Relaxed structures from a DFT study of these cases:
- MoO2Cl2 adsorbed on a full inhibitor layer of (dimethylamino)trimethylsilane (bound by SiMe3(NMe2) + H* → SiC3H9* + C2H7N; 2.8 per nm²) on hydroxylated wurtzite ZnO(0001), with 5.6 bridging OH per nm²
- the reaction MoO2Cl2 → MoO2Cl* + Cl* at a full inhibitor layer of (dimethylamino)trimethylsilane (bound by SiMe3(NMe2) + H* → SiC3H9* + C2H7N; 2.8 per nm²) on hydroxylated wurtzite ZnO(0001), with 5.6 bridging OH per nm²
- the reaction O-[C3H9Si]* + MoO2Cl2 → O-MoOCl2(O[C3H9Si])* at a full inhibitor layer of (dimethylamino)trimethylsilane (bound by SiMe3(NMe2) + H* → SiC3H9* + C2H7N; 2.8 per nm²) on hydroxylated wurtzite ZnO(0001), with 5.6 bridging OH per nm²
- MoO2Cl2 adsorbed on a full inhibitor layer of (dimethylamino)trimethylsilane (bound by SiMe3(NMe2) + H* → SiC3H9* + C2H7N; 2.8 per nm²), less one molecule per cell, on hydroxylated wurtzite ZnO(0001), with 5.6 bridging OH per nm²
- the reaction MoO2Cl2 → MoO2Cl* + Cl* at a full inhibitor layer of (dimethylamino)trimethylsilane (bound by SiMe3(NMe2) + H* → SiC3H9* + C2H7N; 2.8 per nm²), less one molecule per cell, on hydroxylated wurtzite ZnO(0001), with 5.6 bridging OH per nm²
- the reaction O-[C3H9Si]* + MoO2Cl2 → O-MoOCl2(O[C3H9Si])* at a full inhibitor layer of (dimethylamino)trimethylsilane (bound by SiMe3(NMe2) + H* → SiC3H9* + C2H7N; 2.8 per nm²), less one molecule per cell, on hydroxylated wurtzite ZnO(0001), with 5.6 bridging OH per nm²

They can include metastable forms and reference structures, such as a clean host or a free molecule. Learned potentials proposed many of the starting structures, and made any amorphous part.

A slab (C12Cl2H48MoO74Si4Zn64), relaxed in r2SCAN+rVV10 with the first 72 atoms held:
205
Lattice="12.9027 0 0 -6.4513 11.174 0 0 0 32.5" pbc="T T F"
H -0.041 1.796 6
H 6.411 1.796 6
H -1.653 4.59 6
H 4.798 4.59 6
H -3.266 7.383 6
H 3.185 7.383 6
H -4.879 10.177 6
H 1.572 10.177 6
O -0.044 1.796 6.964
O 3.194 1.811 6.997
O 6.407 1.796 6.964
O 9.645 1.811 6.997
O -1.657 4.589 6.964
O 1.581 4.605 6.997
O 4.794 4.589 6.964
O 8.033 4.605 6.997
O -3.27 7.383 6.964
O -0.032 7.398 6.997
O 3.182 7.383 6.964
O 6.42 7.398 6.997
O -4.883 10.176 6.964
O -1.644 10.192 6.997
O 1.569 10.176 6.964
O 4.807 10.192 6.997
Zn 4.696 0.817 7.592
Zn 11.148 0.817 7.592
Zn 1.662 0.919 7.625
Zn 8.113 0.919 7.625
Zn 3.084 3.61 7.592
Zn 9.535 3.61 7.592
Zn 0.049 3.712 7.625
Zn 6.5 3.712 7.625
Zn 1.471 6.404 7.592
Zn 7.922 6.404 7.592
Zn -1.564 6.506 7.625
Zn 4.887 6.506 7.625
Zn -0.142 9.197 7.592
Zn 6.309 9.197 7.592
Zn -3.177 9.299 7.625
Zn 3.275 9.299 7.625
O 1.54 0.836 9.559
O 7.991 0.836 9.559
O 4.808 0.884 9.586
O 11.26 0.884 9.586
O -0.073 3.629 9.559
O 6.379 3.629 9.559
O 3.196 3.677 9.586
O 9.647 3.677 9.586
O -1.686 6.423 9.559
O 4.766 6.423 9.559
O 1.583 6.471 9.586
O 8.034 6.471 9.586
O -3.298 9.216 9.559
O 3.153 9.216 9.559
O -0.03 9.264 9.586
O 6.421 9.264 9.586
Zn 3.163 1.796 10.166
Zn 9.615 1.796 10.166
Zn 1.551 4.59 10.166
Zn 8.002 4.59 10.166
Zn -0.062 7.383 10.166
Zn 6.389 7.383 10.166
Zn -1.675 10.177 10.166
Zn 4.776 10.177 10.166
Zn -0.034 1.787 10.272
Zn 6.417 1.787 10.272
Zn -1.647 4.58 10.272
Zn 4.804 4.58 10.272
Zn -3.26 7.374 10.272
Zn 3.191 7.374 10.272
Zn -4.873 10.168 10.272
Zn 1.578 10.168 10.272
O 3.125 1.761 12.124
O 9.574 1.764 12.124
O 1.501 4.549 12.131
O 7.952 4.553 12.13
O -0.1 7.349 12.123
O 6.348 7.352 12.123
O -1.725 10.137 12.131
O 4.725 10.14 12.13
O -0.02 1.811 12.231
O 6.429 1.814 12.231
O -1.627 4.599 12.229
O 4.822 4.603 12.23
O -3.247 7.399 12.231
O 3.204 7.401 12.231
O -4.853 10.187 12.229
O 1.597 10.19 12.23
Zn 4.772 0.849 12.676
Zn 11.222 0.852 12.677
Zn 3.159 3.646 12.671
Zn 9.609 3.649 12.671
Zn 1.547 6.435 12.676
Zn 7.995 6.44 12.676
Zn -0.067 9.235 12.67
Zn 6.383 9.237 12.67
Zn -1.662 6.446 12.947
Zn 1.563 0.859 12.951
Zn 8.013 0.863 12.951
Zn -0.056 3.649 12.973
Zn 6.394 3.653 12.971
Zn 4.787 6.45 12.95
Zn -3.283 9.237 12.973
Zn 3.168 9.24 12.972
O 4.762 0.825 14.604
O 11.206 0.837 14.605
O 3.151 3.628 14.596
O 9.596 3.639 14.596
O 1.538 6.412 14.604
O 7.979 6.425 14.603
O -0.075 9.217 14.595
O 6.368 9.228 14.593
O 1.585 0.877 14.945
O 8.032 0.885 14.946
O -1.639 6.465 14.938
O 4.805 6.473 14.944
O -0.048 3.655 15
O 6.401 3.663 14.998
O -3.275 9.242 15.001
O 3.173 9.249 15
Zn 3.248 1.823 15.291
Zn 9.692 1.835 15.295
Zn 1.632 4.605 15.305
Zn 8.078 4.618 15.304
Zn 0.023 7.412 15.283
Zn 6.465 7.423 15.292
Zn -1.595 10.192 15.306
Zn 4.851 10.204 15.305
Zn -0.196 1.7 15.559
Zn 6.255 1.702 15.557
Zn -1.817 4.508 15.575
Zn 4.636 4.511 15.571
Zn -3.419 7.287 15.552
Zn 3.028 7.289 15.561
Zn -5.046 10.092 15.58
Zn 1.409 10.097 15.575
O 3.026 5.392 16.665
O 9.471 5.419 16.658
O -0.202 10.979 16.664
O 6.241 11.001 16.663
O 4.534 2.55 16.776
O 10.963 2.573 16.779
O 1.305 8.139 16.779
O 7.727 8.164 16.776
H 2.951 5.244 17.611
H 9.392 5.293 17.608
H -0.279 10.829 17.61
H 6.158 10.865 17.611
H 0.6 5.254 17.812
H 7.046 5.303 17.832
H -0.91 6.174 17.769
H -2.634 10.867 17.847
H 2.32 0.63 17.876
H 8.774 0.631 17.891
H 5.53 6.211 17.875
H 3.841 10.902 17.874
Si 4.253 2.124 18.328
Si 10.673 2.169 18.336
C 0.043 6.058 18.303
Si 0.98 7.693 18.317
Si 7.441 7.737 18.329
C 3.294 0.503 18.366
C 9.749 0.529 18.386
C 6.509 6.099 18.359
H -1.064 9.09 18.641
H 2.226 3.536 18.743
H 8.633 3.568 18.669
H 5.393 9.125 18.694
H 6.611 1.386 18.804
H -3.089 7.053 18.802
H 0.117 1.425 18.856
H 3.325 6.966 18.855
C 3.189 3.376 19.237
C 9.574 3.417 19.207
C -0.138 8.917 19.198
C 6.342 8.975 19.216
C 5.856 2.007 19.292
C -0.625 2.092 19.303
H -0.176 3.09 19.337
H 3.697 4.34 19.346
H 10.071 4.386 19.328
H -0.201 5.727 19.317
C -3.863 7.644 19.298
C 2.555 7.58 19.327
H 6.84 9.944 19.332
H 3.1 0.169 19.39
H 9.559 0.2 19.412
H 6.287 3.007 19.403
H 6.329 5.756 19.382
H -3.458 8.651 19.433
H 0.361 9.878 19.364
H 2.978 8.581 19.457
H 2.972 3.011 20.245
H 9.319 3.064 20.211
H -0.429 8.528 20.179
H 6.1 8.619 20.223
H 5.694 1.608 20.298
H -0.792 1.769 20.335
H -4.011 7.216 20.293
H 2.366 7.173 20.325
O -1.84 5.864 21.429
Cl 1.074 4.618 21.936
O -1.859 3.347 22.385
Mo -1.085 4.829 22.512
Cl -1.315 5.622 24.605

A slab (C12Cl2H48MoO74Si4Zn64), relaxed in r2SCAN+rVV10 with the first 72 atoms held:
205
Lattice="12.9027 0 0 -6.4513 11.174 0 0 0 32.5" pbc="T T F"
H -0.041 1.796 6
H 6.411 1.796 6
H -1.653 4.59 6
H 4.798 4.59 6
H -3.266 7.383 6
H 3.185 7.383 6
H -4.879 10.177 6
H 1.572 10.177 6
O -0.044 1.796 6.964
O 3.194 1.811 6.997
O 6.407 1.796 6.964
O 9.645 1.811 6.997
O -1.657 4.589 6.964
O 1.581 4.605 6.997
O 4.794 4.589 6.964
O 8.033 4.605 6.997
O -3.27 7.383 6.964
O -0.032 7.398 6.997
O 3.182 7.383 6.964
O 6.42 7.398 6.997
O -4.883 10.176 6.964
O -1.644 10.192 6.997
O 1.569 10.176 6.964
O 4.807 10.192 6.997
Zn 4.696 0.817 7.592
Zn 11.148 0.817 7.592
Zn 1.662 0.919 7.625
Zn 8.113 0.919 7.625
Zn 3.084 3.61 7.592
Zn 9.535 3.61 7.592
Zn 0.049 3.712 7.625
Zn 6.5 3.712 7.625
Zn 1.471 6.404 7.592
Zn 7.922 6.404 7.592
Zn -1.564 6.506 7.625
Zn 4.887 6.506 7.625
Zn -0.142 9.197 7.592
Zn 6.309 9.197 7.592
Zn -3.177 9.299 7.625
Zn 3.275 9.299 7.625
O 1.54 0.836 9.559
O 7.991 0.836 9.559
O 4.808 0.884 9.586
O 11.26 0.884 9.586
O -0.073 3.629 9.559
O 6.379 3.629 9.559
O 3.196 3.677 9.586
O 9.647 3.677 9.586
O -1.686 6.423 9.559
O 4.766 6.423 9.559
O 1.583 6.471 9.586
O 8.034 6.471 9.586
O -3.298 9.216 9.559
O 3.153 9.216 9.559
O -0.03 9.264 9.586
O 6.421 9.264 9.586
Zn 3.163 1.796 10.166
Zn 9.615 1.796 10.166
Zn 1.551 4.59 10.166
Zn 8.002 4.59 10.166
Zn -0.062 7.383 10.166
Zn 6.389 7.383 10.166
Zn -1.675 10.177 10.166
Zn 4.776 10.177 10.166
Zn -0.034 1.787 10.272
Zn 6.417 1.787 10.272
Zn -1.647 4.58 10.272
Zn 4.804 4.58 10.272
Zn -3.26 7.374 10.272
Zn 3.191 7.374 10.272
Zn -4.873 10.168 10.272
Zn 1.578 10.168 10.272
O 3.123 1.761 12.123
O 9.575 1.763 12.123
O 1.5 4.551 12.13
O 7.951 4.551 12.131
O -0.102 7.35 12.123
O 6.349 7.35 12.123
O -1.725 10.138 12.13
O 4.725 10.139 12.131
O -0.021 1.811 12.232
O 6.43 1.812 12.231
O -1.628 4.6 12.229
O 4.822 4.601 12.229
O -3.247 7.398 12.231
O 3.204 7.4 12.231
O -4.854 10.187 12.229
O 1.597 10.189 12.23
Zn 4.771 0.85 12.676
Zn 11.222 0.851 12.677
Zn 3.158 3.646 12.669
Zn 9.609 3.647 12.67
Zn 1.546 6.437 12.675
Zn 7.996 6.437 12.675
Zn -0.068 9.235 12.671
Zn 6.383 9.236 12.67
Zn -1.663 6.447 12.949
Zn 4.788 6.448 12.949
Zn 1.563 0.859 12.952
Zn 8.014 0.862 12.951
Zn -0.057 3.65 12.972
Zn 6.394 3.651 12.972
Zn -3.282 9.238 12.971
Zn 3.168 9.239 12.972
O 4.757 0.83 14.604
O 11.208 0.832 14.605
O 3.145 3.631 14.593
O 9.598 3.634 14.595
O 1.532 6.417 14.602
O 7.981 6.418 14.603
O -0.079 9.222 14.595
O 6.37 9.223 14.594
O 1.582 0.876 14.946
O 8.033 0.883 14.945
O -1.641 6.466 14.943
O 4.808 6.469 14.942
O -0.05 3.656 14.999
O 6.399 3.658 15.001
O -3.275 9.244 14.998
O 3.173 9.247 15
Zn 3.241 1.826 15.296
Zn 9.695 1.83 15.296
Zn 1.628 4.61 15.304
Zn 8.078 4.611 15.304
Zn 0.018 7.416 15.29
Zn 6.468 7.419 15.29
Zn -1.599 10.198 15.306
Zn 4.852 10.199 15.307
Zn -0.196 1.698 15.557
Zn 6.253 1.7 15.557
Zn -1.817 4.506 15.574
Zn 4.631 4.507 15.572
Zn -3.421 7.286 15.552
Zn 3.029 7.288 15.554
Zn -5.045 10.091 15.579
Zn 1.407 10.098 15.573
O 3.019 5.404 16.658
O 9.47 5.405 16.658
O -0.207 10.991 16.663
O 6.239 10.989 16.665
O 4.509 2.559 16.775
O 10.971 2.565 16.782
O 1.295 8.147 16.777
O 7.745 8.16 16.773
H 2.944 5.258 17.605
H 9.392 5.275 17.607
H 6.162 10.85 17.613
H -0.286 10.853 17.61
H 7.033 5.308 17.809
H 2.347 0.638 17.939
H 8.764 0.659 17.897
H 0.615 5.289 17.859
H -0.896 6.204 17.877
H 5.534 6.24 17.859
H -2.592 10.901 17.92
H 3.81 10.895 17.886
Si 4.249 2.174 18.343
Si 10.698 2.155 18.341
C 6.509 6.106 18.344
Si 1.014 7.726 18.331
Si 7.475 7.725 18.326
C 3.324 0.536 18.428
C 9.735 0.536 18.394
C 0.078 6.092 18.372
H 2.219 3.584 18.712
H 8.694 3.596 18.732
H -3.045 7.043 18.709
H -1.025 9.13 18.723
H 5.461 9.147 18.746
H 0.152 1.405 18.798
H 3.369 6.992 18.822
H 6.555 1.335 18.947
H 6.399 3.083 19.086
C 3.174 3.435 19.224
C 9.65 3.43 19.237
C -0.067 8.974 19.227
C 6.421 8.982 19.243
C -0.593 2.035 19.291
C 5.882 2.135 19.263
H 3.681 4.401 19.32
H 10.174 4.386 19.327
C -3.814 7.582 19.268
C 2.62 7.632 19.294
H 0.443 9.938 19.335
H 6.942 9.94 19.341
H 9.535 0.214 19.421
H -0.154 3.032 19.391
H -0.117 5.761 19.397
H 6.32 5.753 19.363
H 3.054 8.633 19.371
H 3.137 0.217 19.459
H -3.421 8.58 19.48
H 2.947 3.089 20.236
H -3.944 7.078 20.23
H -0.297 8.617 20.236
H -0.747 1.643 20.301
H 5.735 2.05 20.343
H 9.419 3.092 20.252
H 2.459 7.265 20.312
H 6.202 8.631 20.256
O -2.518 9.772 21.61
O 3.827 1.243 22.058
Cl 0.299 11.107 22.416
Mo -1.935 10.989 22.603
Cl -2.578 10.6 24.724

A slab (C12Cl2H48MoO74Si4Zn64), relaxed in r2SCAN+rVV10 with the first 72 atoms held:
205
Lattice="12.9027 0 0 -6.4513 11.174 0 0 0 32.5" pbc="T T F"
H -0.041 1.796 6
H 6.411 1.796 6
H -1.653 4.59 6
H 4.798 4.59 6
H -3.266 7.383 6
H 3.185 7.383 6
H -4.879 10.177 6
H 1.572 10.177 6
O -0.044 1.796 6.964
O 3.194 1.811 6.997
O 6.407 1.796 6.964
O 9.645 1.811 6.997
O -1.657 4.589 6.964
O 1.581 4.605 6.997
O 4.794 4.589 6.964
O 8.033 4.605 6.997
O -3.27 7.383 6.964
O -0.032 7.398 6.997
O 3.182 7.383 6.964
O 6.42 7.398 6.997
O -4.883 10.176 6.964
O -1.644 10.192 6.997
O 1.569 10.176 6.964
O 4.807 10.192 6.997
Zn 4.696 0.817 7.592
Zn 11.148 0.817 7.592
Zn 1.662 0.919 7.625
Zn 8.113 0.919 7.625
Zn 3.084 3.61 7.592
Zn 9.535 3.61 7.592
Zn 0.049 3.712 7.625
Zn 6.5 3.712 7.625
Zn 1.471 6.404 7.592
Zn 7.922 6.404 7.592
Zn -1.564 6.506 7.625
Zn 4.887 6.506 7.625
Zn -0.142 9.197 7.592
Zn 6.309 9.197 7.592
Zn -3.177 9.299 7.625
Zn 3.275 9.299 7.625
O 1.54 0.836 9.559
O 7.991 0.836 9.559
O 4.808 0.884 9.586
O 11.26 0.884 9.586
O -0.073 3.629 9.559
O 6.379 3.629 9.559
O 3.196 3.677 9.586
O 9.647 3.677 9.586
O -1.686 6.423 9.559
O 4.766 6.423 9.559
O 1.583 6.471 9.586
O 8.034 6.471 9.586
O -3.298 9.216 9.559
O 3.153 9.216 9.559
O -0.03 9.264 9.586
O 6.421 9.264 9.586
Zn 3.163 1.796 10.166
Zn 9.615 1.796 10.166
Zn 1.551 4.59 10.166
Zn 8.002 4.59 10.166
Zn -0.062 7.383 10.166
Zn 6.389 7.383 10.166
Zn -1.675 10.177 10.166
Zn 4.776 10.177 10.166
Zn -0.034 1.787 10.272
Zn 6.417 1.787 10.272
Zn -1.647 4.58 10.272
Zn 4.804 4.58 10.272
Zn -3.26 7.374 10.272
Zn 3.191 7.374 10.272
Zn -4.873 10.168 10.272
Zn 1.578 10.168 10.272
O 3.127 1.765 12.123
O 9.576 1.765 12.123
O 1.503 4.552 12.13
O 7.953 4.555 12.129
O -0.098 7.35 12.122
O 6.35 7.354 12.123
O -1.723 10.139 12.129
O 4.728 10.14 12.13
O -0.018 1.811 12.231
O 6.433 1.813 12.231
O -1.626 4.599 12.229
O 4.824 4.601 12.229
O -3.243 7.398 12.231
O 3.207 7.399 12.232
O -4.852 10.186 12.229
O 1.599 10.188 12.229
Zn 4.774 0.851 12.674
Zn 11.224 0.852 12.674
Zn 3.159 3.649 12.673
Zn 9.61 3.65 12.668
Zn 1.548 6.438 12.677
Zn 7.997 6.441 12.674
Zn -0.066 9.235 12.67
Zn 6.384 9.237 12.674
Zn 1.568 0.858 12.947
Zn 8.016 0.86 12.95
Zn -1.657 6.446 12.947
Zn 4.792 6.448 12.95
Zn -0.053 3.65 12.972
Zn 6.397 3.652 12.971
Zn -3.279 9.238 12.972
Zn 3.172 9.239 12.973
O 4.758 0.831 14.601
O 11.206 0.837 14.602
O 3.145 3.634 14.598
O 9.592 3.64 14.593
O 1.53 6.418 14.605
O 7.978 6.427 14.602
O -0.081 9.22 14.593
O 6.368 9.227 14.6
O 1.591 0.873 14.94
O 8.035 0.876 14.943
O -1.636 6.459 14.938
O 4.812 6.466 14.943
O -0.046 3.652 14.998
O 6.404 3.66 14.995
O -3.271 9.241 14.996
O 3.179 9.244 14.998
Zn 3.246 1.829 15.292
Zn 9.69 1.834 15.289
Zn 1.629 4.613 15.309
Zn 8.078 4.62 15.302
Zn 0.017 7.417 15.297
Zn 6.467 7.423 15.298
Zn -1.595 10.199 15.305
Zn 4.853 10.206 15.306
Zn -0.19 1.697 15.545
Zn -3.416 7.286 15.545
Zn 6.255 1.7 15.551
Zn -1.819 4.502 15.573
Zn 4.633 4.504 15.576
Zn 3.031 7.286 15.551
Zn -5.042 10.09 15.579
Zn 1.405 10.087 15.577
O 3.017 5.411 16.664
O 9.465 5.425 16.656
O -0.213 10.996 16.663
O 6.242 11.016 16.664
O 4.517 2.57 16.774
O 10.945 2.587 16.772
O 1.276 8.169 16.772
O 7.729 8.179 16.777
H 2.934 5.283 17.613
H 9.375 5.303 17.604
H -0.296 10.86 17.61
H 6.161 10.89 17.613
H 2.312 0.637 17.842
H 8.77 0.598 17.837
H 7.047 5.33 17.839
H 5.535 6.244 17.848
H -2.633 10.887 17.846
H 3.853 10.897 17.834
H 0.628 5.312 17.878
H -0.888 6.221 17.856
C 9.74 0.509 18.344
Si 4.228 2.146 18.325
Si 10.633 2.167 18.318
Si 1.011 7.754 18.331
Si 7.449 7.757 18.329
C 3.277 0.519 18.352
C 0.076 6.118 18.371
C 6.503 6.128 18.354
H 8.567 3.53 18.591
H 2.187 3.537 18.738
H 3.386 7.071 18.738
H -1.03 9.142 18.735
H 5.425 9.169 18.73
H 6.587 1.419 18.801
H -3.089 7.037 18.776
H 0.089 1.486 18.857
C 3.157 3.395 19.224
C 9.489 3.391 19.164
C -0.067 9 19.233
C 6.386 9.015 19.229
C 5.829 2.035 19.291
C -0.679 2.118 19.31
H 3.651 4.368 19.318
H 9.97 4.364 19.303
C -3.844 7.644 19.283
C 2.634 7.671 19.258
H 0.432 9.97 19.327
H 6.899 9.978 19.319
H 3.065 0.187 19.373
H 9.54 0.167 19.364
H 6.252 3.038 19.401
H -0.265 3.13 19.376
H -0.137 5.799 19.396
H 6.295 5.786 19.372
H -3.422 8.646 19.403
H 3.042 8.681 19.359
H 2.956 3.044 20.24
H 9.198 3.03 20.155
H -0.28 8.652 20.248
H 6.166 8.673 20.245
H 5.67 1.636 20.297
H -0.85 1.759 20.328
H -3.991 7.23 20.285
H 2.514 7.258 20.263
O 1.542 5.178 21.532
Cl -1.578 4.589 22.036
Cl 1.231 2.147 22.59
Mo 0.583 4.302 22.593
O 0.841 4.941 24.12

A slab (C12H48O72Si4Zn64), relaxed in r2SCAN+rVV10 with the first 72 atoms held:
200
Lattice="12.9027 0 0 -6.4513 11.174 0 0 0 27.5" pbc="T T F"
H -0.041 1.796 6
H 6.411 1.796 6
H -1.653 4.59 6
H 4.798 4.59 6
H -3.266 7.383 6
H 3.185 7.383 6
H -4.879 10.177 6
H 1.572 10.177 6
O -0.044 1.796 6.964
O 3.194 1.811 6.997
O 6.407 1.796 6.964
O 9.645 1.811 6.997
O -1.657 4.589 6.964
O 1.581 4.605 6.997
O 4.794 4.589 6.964
O 8.033 4.605 6.997
O -3.27 7.383 6.964
O -0.032 7.398 6.997
O 3.182 7.383 6.964
O 6.42 7.398 6.997
O -4.883 10.176 6.964
O -1.644 10.192 6.997
O 1.569 10.176 6.964
O 4.807 10.192 6.997
Zn 4.696 0.817 7.592
Zn 11.148 0.817 7.592
Zn 1.662 0.919 7.625
Zn 8.113 0.919 7.625
Zn 3.084 3.61 7.592
Zn 9.535 3.61 7.592
Zn 0.049 3.712 7.625
Zn 6.5 3.712 7.625
Zn 1.471 6.404 7.592
Zn 7.922 6.404 7.592
Zn -1.564 6.506 7.625
Zn 4.887 6.506 7.625
Zn -0.142 9.197 7.592
Zn 6.309 9.197 7.592
Zn -3.177 9.299 7.625
Zn 3.275 9.299 7.625
O 1.54 0.836 9.559
O 7.991 0.836 9.559
O 4.808 0.884 9.586
O 11.26 0.884 9.586
O -0.073 3.629 9.559
O 6.379 3.629 9.559
O 3.196 3.677 9.586
O 9.647 3.677 9.586
O -1.686 6.423 9.559
O 4.766 6.423 9.559
O 1.583 6.471 9.586
O 8.034 6.471 9.586
O -3.298 9.216 9.559
O 3.153 9.216 9.559
O -0.03 9.264 9.586
O 6.421 9.264 9.586
Zn 3.163 1.796 10.166
Zn 9.615 1.796 10.166
Zn 1.551 4.59 10.166
Zn 8.002 4.59 10.166
Zn -0.062 7.383 10.166
Zn 6.389 7.383 10.166
Zn -1.675 10.177 10.166
Zn 4.776 10.177 10.166
Zn -0.034 1.787 10.272
Zn 6.417 1.787 10.272
Zn -1.647 4.58 10.272
Zn 4.804 4.58 10.272
Zn -3.26 7.374 10.272
Zn 3.191 7.374 10.272
Zn -4.873 10.168 10.272
Zn 1.578 10.168 10.272
O 3.124 1.762 12.124
O 9.575 1.764 12.124
O 1.501 4.55 12.132
O 7.951 4.552 12.132
O -0.101 7.349 12.124
O 6.349 7.351 12.124
O -1.725 10.137 12.132
O 4.726 10.139 12.132
O -0.021 1.811 12.232
O 6.429 1.813 12.231
O -1.628 4.6 12.23
O 4.822 4.602 12.23
O -3.247 7.398 12.232
O 3.203 7.401 12.231
O -4.854 10.187 12.23
O 1.596 10.189 12.23
Zn 4.771 0.849 12.676
Zn 11.222 0.851 12.676
Zn 3.158 3.646 12.671
Zn 9.609 3.648 12.671
Zn 1.546 6.436 12.676
Zn 7.996 6.438 12.676
Zn -0.067 9.234 12.671
Zn 6.383 9.236 12.67
Zn 1.563 0.859 12.949
Zn 8.013 0.862 12.948
Zn -1.662 6.447 12.948
Zn 4.787 6.449 12.948
Zn -0.057 3.65 12.971
Zn 6.393 3.652 12.971
Zn -3.282 9.237 12.971
Zn 3.168 9.239 12.971
O 4.759 0.827 14.604
O 11.207 0.833 14.604
O 3.148 3.629 14.596
O 9.596 3.636 14.596
O 1.533 6.413 14.604
O 7.981 6.42 14.604
O -0.077 9.217 14.596
O 6.37 9.223 14.595
O 1.585 0.878 14.943
O 8.032 0.885 14.943
O -1.64 6.465 14.942
O 4.806 6.472 14.943
O -0.05 3.655 15.001
O 6.399 3.661 15
O -3.275 9.242 15
O 3.173 9.248 15
Zn 3.245 1.825 15.293
Zn 9.693 1.831 15.293
Zn 1.63 4.607 15.305
Zn 8.079 4.613 15.304
Zn 0.02 7.412 15.292
Zn 6.467 7.419 15.293
Zn -1.595 10.194 15.305
Zn 4.853 10.2 15.304
Zn -0.195 1.698 15.554
Zn 6.252 1.701 15.557
Zn -1.817 4.506 15.573
Zn 4.634 4.51 15.57
Zn -3.42 7.285 15.552
Zn 3.027 7.288 15.557
Zn -5.044 10.092 15.575
Zn 1.408 10.098 15.57
O 3.025 5.4 16.662
O 9.472 5.411 16.66
O -0.201 10.987 16.662
O 6.245 10.996 16.662
O 4.522 2.552 16.779
O 10.963 2.565 16.779
O 1.296 8.138 16.779
O 7.737 8.156 16.779
H 2.948 5.256 17.609
H 9.391 5.277 17.608
H -0.279 10.843 17.608
H 6.164 10.86 17.609
H 0.599 5.282 17.844
H 7.042 5.298 17.835
H -2.634 10.871 17.843
H 3.819 10.884 17.846
H 2.31 0.617 17.865
H 8.759 0.623 17.864
H -0.911 6.197 17.861
H 5.532 6.214 17.86
Si 4.227 2.129 18.33
Si 10.669 2.145 18.33
Si 1 7.716 18.329
Si 7.445 7.73 18.329
C 3.283 0.499 18.361
C 9.731 0.511 18.362
C 0.06 6.083 18.359
C 6.504 6.097 18.355
H 2.193 3.536 18.684
H 8.634 3.551 18.677
H -1.038 9.119 18.678
H 5.409 9.132 18.688
H 0.113 1.405 18.842
H 6.581 1.404 18.825
H -3.098 7.017 18.81
H 3.356 6.999 18.824
C 3.137 3.378 19.213
C 9.575 3.391 19.211
C -0.095 8.961 19.211
C 6.354 8.974 19.217
C -0.64 2.043 19.31
C 5.821 2.022 19.309
H 3.643 4.342 19.33
H 10.08 4.355 19.333
C -3.862 7.621 19.306
C 2.594 7.612 19.31
H 0.409 9.926 19.331
H 6.859 9.938 19.336
H 3.086 0.161 19.383
H 9.533 0.174 19.384
H -0.204 3.043 19.397
H 6.247 3.024 19.422
H -0.139 5.745 19.381
H 6.309 5.755 19.376
H -3.444 8.624 19.435
H 3.015 8.615 19.427
H 2.884 3.026 20.218
H 9.316 3.036 20.213
H -0.351 8.607 20.213
H 6.102 8.619 20.22
H 5.654 1.623 20.314
H -0.811 1.672 20.324
H -4.024 7.204 20.303
H 2.427 7.208 20.313
